Calculations on tetragonal Rb2ZrBr5Cl (No. 107) with LDA (remark: doubtful: it includes the strain energy of another functional's geometry) yield a mixing enthalpy with respect to Fm-3m Rb2ZrBr6 and Fm-3m Rb2ZrCl6 of 2.312 meV/atom.
With LDA, we obtain for orthorhombic Rb2ZrBr3Cl3 (No. 42) (remark: doubtful: it includes the strain energy of another functional's geometry) a mixing enthalpy with respect to Fm-3m Rb2ZrBr6 and Fm-3m Rb2ZrCl6 of 4.052 meV/atom.